Calculated properties

Calculations on a single Ru adatom on β-Si3N4(0001) with 6.0 Si-H and 6.0 NH per nm² (allowing chemical reaction with the surface) with PBEsol (remark: the same calculation in r2SCAN+rVV10 missed its lab check; it reacts with the surface, and a lower structure may well be missing) yield an adatom binding energy E_b, free-atom reference (positive = bound) of 3.21 eV.
With RPBE//r2SCAN+rVV10, we obtain for the reaction PH3(g) + Cl* → PH2* + HCl(g) (exchange with a surface group; the two bonds swap partners) at a surface Ge atom next to Si on Si(001)-(2×1):Cl (2.36 nm² surface cell) (remark: not checked against measurements) a surface reaction barrier from the adsorbed reactant, E_act of 1.42 eV, a transition-state energy relative to the separated reactants of 1.48 eV and a reverse activation barrier with an intermediate as starting state of 0.20 eV.
Calculations on Ir(acac)3 adsorbed on Ir(111) precovered with 1.2 acac per nm² (1.61 nm² cell, acac: acetylacetonate) with rev-vdW-DF2 (remark: this method missed its lab check on clean surfaces) yield an energy of adsorption (negative = exothermic) of -1.68 eV and an adsorption energy relative to that on the clean surface (positive = destabilized) of 0.54 eV.
Calculations on an In atom (bonded to 5 O and 1 H; to 6 O without the defect; 2.37 Å from the defect) at an O vacancy holding two H (charge +2; as one H on metal and a hydroxyl; the missing O was bonded to 3 In and 1 Zn; nearest metals Zn at 1.8 Å, In at 2.1 Å, In at 2.4 Å, In at 2.4 Å and Ga at 3.8 Å) in amorphous oxide with a metal composition of In:Ga:Zn = 2:1:1 with LAK on r2SCAN geometries (remark: such values missed their lab check, which had only other elements; a learned potential made the glass) yield a ¹¹⁵In quadrupole coupling C_Q (eQV_zz/h) of 216 MHz.
Calculations on an antiparallel bilayer of boron phosphide on WS2 sliding from AbA Ba to AbA Cb stacking (bottom-up stacking notation, uppercase anions, strained into a commensurate 1×1 cell) with LDA (remark: not checked against measurements) yield a peak interlayer shear stress (out of AbA Cb stacking) of 654 MPa.
Calculations on a freestanding anatase (I41/amd) TiO2 (100) slab with 8 cation layers (double-sided adsorption, 7 H2O per side per (2×1) cell of 72 Å²) with r2SCAN+rVV10 (remark: not checked against measurements) yield a relative change in interlayer spacing from the bulk value for cation layers 1 and 2 (layer 1 at the surface, mean of the two faces) of -2.6 %, a relative change in interlayer spacing from the bulk value for cation layers 2 and 3 (layer 1 at the surface, mean of the two faces) of 2.3 %, a relative change in interlayer spacing from the bulk value for cation layers 3 and 4 (layer 1 at the surface, mean of the two faces) of -1.3 % and a relative change in interlayer spacing from the bulk value for cation layers 4 and 5 (layer 1 at the surface, mean of the two faces) of 1.4 %.
Calculations on an O atom (bonded to 1 In, 1 Ga and 2 Zn; 2.77 Å from the defect) at an O vacancy (charge 0; the missing O was bonded to 3 Ga; nearest metals Ga at 1.7 Å, Ga at 1.9 Å, Ga at 2.4 Å, Ga at 2.8 Å and Zn at 3.3 Å) in a-InGaZnO4 (cooling rate 3 K/ps) with r2SCAN (remark: not checked against measurements; a learned potential made the glass; with the core hole its sign may differ) yield an initial-state O 1s core-level shift (CLS) from the mean O binding energy in the defect-free film of 0.52 eV and an initial-state oxygen 1s core-electron binding energy minus that of the same atom without the defect of 0.35 eV.
Calculations on C40 vanadium disilicide (space group P6222) with PBEsol (remark: not checked against measurements) yield an a-axis ρ₀λ figure of merit in the constant-mean-free-path approximation of 16.9 ×10⁻¹⁶ Ω m², a ρλ along the c axis at constant λ of 15.0 ×10⁻¹⁶ Ω m² and a ρλ averaged over directions at constant λ of 16.2 ×10⁻¹⁶ Ω m².
Calculations on the band of the bend of OH bonded to Hf and three Mg (the higher in wavenumber of 2 such; one mode per cell) at the reacting site after the step O-H* + HfCl4 → O-HfCl3* + HCl on hydroxylated MgO(111), with 13.1 bridging OH per nm² (cell area 0.9 nm²) with PBEsol (remark: not checked against measurements; the product may have lower forms) yield an IR intensity per cell from the dynamic dipole normal to the surface of 110 km/mol.
With r2SCAN-D4//ωB97X-D3(BJ), we obtain for the gas-phase ion-pair formation e⁻ + SiH2(NHtBu) → SiH2⁻ + NHtBu⁺ (rearranged) + e⁻ (remark: not checked against measurements) an E_th (thermochemical, 0 K) of 7.03 eV.
With HSE06 on r2SCAN geometries, we obtain for an O atom (bonded to 3 In and 1 Zn at 1.93 to 2.59 Å) in amorphous InZnO_x (In/Zn = 5/1) (non-defective cell, melt-quench realization 1) (remark: such values missed their lab check; a learned potential made the glass) a ¹⁷O quadrupole coupling constant (C_Q) of 3.67 MHz.
Calculations on the gas-phase reaction SiMe3(NEt2) + HF → SiMe2F(NEt2) + CH4 with PBE0-D3(BJ) (remark: not checked against measurements; the barrier from the reactants' complex may be much higher) yield a one-step activation enthalpy at 298 K relative to the separated reactants of 124.9 kJ/mol and an activation entropy at 298 K and 1 bar for a single step, relative to separated reactants of -161 J/(mol K).
With r2SCAN ΔSCF on r2SCAN+rVV10 geometries, we obtain for a Hf atom (in Cl2Hf; bonded to 2 Cl, and to 2 O of the surface) of the adsorbed product of the step O-H* + O-HfCl3* → (O)2HfCl2* + HCl (earlier: HfCl4 binds at O-H and loses Cl as HCl) on OH/H-terminated Si(100)-(2×1) (one of each per dimer, all OH on the same side of the dimer row) (surface coverage 0.85 nm⁻²) (remark: not checked against measurements; the product may have lower forms; less sure for a transition metal in a compound) an initial-state contribution to the hafnium 4f7/2 chemical shift from hafnium with 4 bonded chlorine neighbours in HfCl4 vapour of -1.31 eV.
Calculations on free-standing monolayer phosphorene with dielectric-dependent range-separated hybrid r2SCAN yield a computed energy gap of 2.15 eV.
With r2SCAN + transition-state theory, we obtain for an interstitial H2 molecule in a-InGaZnO of composition In:Ga:Zn = 3:2:1 (sites beside voids, averaged) (remark: a learned potential made the glass; not checked against measurements) a log10 of the rate per second for H2 converting to one H on a metal site and a hydroxyl, lowest-barrier path, charge 0, at 100 °C of 5.4, a log10 of the rate per second for H2 converting to one H on a metal site and a hydroxyl, lowest-barrier path, charge 0, at 250 °C of 7.3 and a log10 of the rate per second for H2 converting to one H on a metal site and a hydroxyl, lowest-barrier path, charge 0, at 400 °C of 8.4.
With PBE0-D3(BJ) on r2SCAN+rVV10 geometries, we obtain for one Ar atom in amorphous SiN:H network in which H makes up 20% of the atoms (Si44N62H26 cell) (one cell's bottleneck, 8 Si/8 N ring, center 1.36 Å from nearest undisplaced glass atom, min. contact Ar–H 2.22 Å) (remark: not checked against measurements; the glass is a bond-switching model) a permeation barrier (highest point on the lowest-barrier path through the glass, relative to the free gas) of 2.48 eV and a diffusion barrier (highest point on the lowest-barrier path through the glass, relative to the lowest-energy site) of 2.27 eV.